First-principles data

Rb2Np3O8(TeO3)2 (space group P-1) / r²SCAN / formation energy from the elements -2.41 eV per atom